Calculated properties

HSE06 on r2SCAN geometries run on amorphous In-Ga oxide (In:Ga = 1:5), O atom (bonded to 2 In and 2 Ga; 3.94 Å from the defect) at an O vacancy (charge +2; the missing O was bonded to 3 Ga; nearest metals Ga at 2.1 Å, Ga at 2.3 Å, Ga at 2.7 Å, Ga at 2.7 Å and Ga at 3.8 Å) (remark: such values missed their lab check; a learned potential made the glass) finished: ¹⁷O QCC (C_Q) = 2.77 MHz
LAK on r2SCAN geometries run on amorphous Ga-Zn oxide (Ga:Zn = 2:1), O atom (bonded to 2 Ga and 1 Zn; 2.76 Å from the defect) at an O vacancy with one H 2.2 Å away (charge -1; as H on metal; the missing O was bonded to 2 Ga and 1 Zn; the metals nearest to the vacant site are Ga at 1.2 Å, Zn at 1.9 Å, Ga at 2.4 Å, Ga at 2.7 Å and Zn at 3.1 Å) (remark: such values missed their lab check; a learned potential made the glass; metals trap two of the electrons) finished: ¹⁷O QCC (C_Q) = 5.36 MHz
LAK on r2SCAN geometries run on amorphous multicomponent oxide with In, Ga and Zn cations in a mole ratio of 3:2:1, O atom (bonded to 2 In and 1 Ga; 3.37 Å from the defect) at an O vacancy (charge 0; the missing O was bonded to 1 In, 1 Ga and 2 Zn; nearest metals In at 1.7 Å, Zn at 1.9 Å, Zn at 2.2 Å, Ga at 2.6 Å and In at 3.6 Å) (remark: such values missed their lab check; a learned potential made the glass; includes a lasting rearrangement of the glass) finished: ¹⁷O QCC (C_Q) = 3.09 MHz
HSE06 on r2SCAN geometries run on amorphous multicomponent oxide with In, Ga and Zn cations in a mole ratio of 1:4:1, O atom (bonded to 2 Ga and 1 Zn at 1.77 to 1.95 Å), defect-free, melt-quenched sample 6 (remark: such values missed their lab check; a learned potential made the glass) finished: ¹⁷O QCC (C_Q) = 4.17 MHz
HSE06 on r2SCAN geometries run on a-GaZnO (Ga:Zn = 1:2), O atom (bonded to 2 Ga and 1 Zn; 3.25 Å from the defect) at an O vacancy with one H 3.9 Å away (charge -1; as H on metal; the missing O was bonded to 4 Zn; the metals nearest to the vacant site are Zn at 1.6 Å, Zn at 1.8 Å, Zn at 1.9 Å, Zn at 2.1 Å and Zn at 2.9 Å) (remark: such values missed their lab check; a learned potential made the glass; it may ionize in a larger cell; metals trap two of the electrons, and in HSE06 such forms are almost never as stable as charge +1) finished: ¹⁷O QCC (C_Q) = 5.36 MHz
r2SCAN run on a-InZnO (In:Zn = 1:5), O atom (neighbours Zn at 1.86 Å (which has 2 O), Zn at 2.01 Å (4 O), Zn at 2.01 Å (4 O), In at 2.15 Å (5 O); 3.23 Å from the defect) at interstitial H (charge -1; as H on metal; nearest metals Zn at 1.7 Å, Zn at 1.7 Å, Zn at 1.9 Å, Zn at 3.1 Å and Zn at 3.2 Å) (remark: such values missed their lab check; a learned potential made the glass; usually not the lowest form at this charge) finished: ¹⁷O QCC (C_Q) = -2.84 MHz, η (EFG) = 0.48
r2SCAN run on amorphous multicomponent oxide with In, Ga and Zn cations in a mole ratio of 5:1:3, O atom (bonded to 4 In; 2.56 Å from the defect) at an O vacancy holding one H (charge -1; as H on metal; the missing O was bonded to 3 In and 1 Zn; nearest metals In at 1.6 Å, In at 2.0 Å, Zn at 2.1 Å, In at 2.7 Å and In at 3.4 Å) (remark: such values missed their lab check; a learned potential made the glass; it may ionize in a larger cell; metals trap two of the electrons, and in HSE06 such forms are almost never as stable as charge +1) finished: ¹⁷O QCC (C_Q) = -0.64 MHz, η (EFG) = 0.73
r2SCAN run on a-InZnO (In:Zn = 5:1), O atom (bonded to 4 In at 2.08 to 2.20 Å), defect-free, melt-quenched sample 3 (remark: such values missed their lab check; a learned potential made the glass) finished: ¹⁷O QCC (C_Q) = 2.05 MHz, η (EFG) = 0.75
HSE06 on r2SCAN geometries run on amorphous multicomponent oxide with In, Ga and Zn cations in a mole ratio of 2:1:3, O atom (bonded to 1 In and 3 Zn; 3.17 Å from the defect) at an O vacancy holding one H (charge +1; as H on metal; the missing O was bonded to 3 In and 1 Zn; nearest metals In at 2.0 Å, In at 2.1 Å, Zn at 2.5 Å, In at 2.6 Å and Zn at 3.2 Å) (remark: such values missed their lab check; a learned potential made the glass) finished: ¹⁷O QCC (C_Q) = -2.68 MHz
r2SCAN run on a-InZnO (In:Zn = 2:1), O atom (bonded to 3 In and 1 Zn; 3.16 Å from the defect) at an O vacancy holding one H (charge -1; as H on metal; the missing O was bonded to 2 In and 1 Zn; nearest metals In at 1.4 Å, In at 2.0 Å, Zn at 3.1 Å, Zn at 3.2 Å and In at 3.7 Å) (remark: such values missed their lab check; a learned potential made the glass; metals trap two of the electrons, and in HSE06 such forms are almost never as stable as charge +1; includes a lasting rearrangement of the glass) finished: ¹⁷O QCC (C_Q) = 2.28 MHz, η (EFG) = 0.27
HSE06 on r2SCAN geometries run on a-GaZnO (Ga:Zn = 5:1), O atom (bonded to 2 Ga and 1 Zn; 2.54 Å from the defect) at an O vacancy holding one H (charge -1; as H on metal; the missing O was bonded to 2 Ga and 1 Zn; nearest metals Ga at 1.6 Å, Ga at 1.6 Å, Zn at 2.3 Å, Ga at 2.9 Å and Ga at 3.1 Å) (remark: such values missed their lab check; a learned potential made the glass; metals trap two of the electrons) finished: ¹⁷O QCC (C_Q) = 5.00 MHz
HSE06 on r2SCAN geometries run on a-InZnO (In:Zn = 1:3), O atom (of a hydroxyl; neighbours Zn at 2.06 Å (which has 4 O), Zn at 2.07 Å (4 O), In at 2.18 Å (6 O); H at 0.979 Å; 0.98 Å from the defect) at interstitial H (charge +1; as a hydroxyl; nearest metals Zn at 2.3 Å, Zn at 2.5 Å, Zn at 2.5 Å, Zn at 2.5 Å and In at 2.6 Å) (remark: such values missed their lab check; a learned potential made the glass) finished: ¹⁷O QCC (C_Q) = -5.67 MHz, η (EFG) = 0.55